Calculated properties

rev-vdW-DF2 gives the reaction Al(N(CH3)2)(dmap)* → Al(dmap)* + N(CH3)2* on Al/Cu-terminated θ-CuAl2(101) (dmap: 1-dimethylamino-2-propoxide) a breaking Al-N bond distance at the TS of 3.30 Å, an abs(ν_imag) at the TS, rigid slab of 106 1/cm, a net Bader charge of the adsorbate at the transition state of 0.12 e and a zero-point energy contribution to the forward activation barrier of -0.06 eV.